{"formula": "WMn₅", "sg": "F-43m, #216", "xc": "r2SCAN", "⟨q_Bader⟩(W) [e]": -0.02, "⟨q_Bader⟩(Mn) [e]": 0.00}
{"formula": "Eu₅Cr₂O₁₂", "sg": "C2/m, #12", "xc": "r2SCAN", "⟨q_Bader⟩(Eu) [e]": 2.08, "⟨q_Bader⟩(Cr) [e]": 2.11, "⟨q_Bader⟩(O) [e]": -1.22}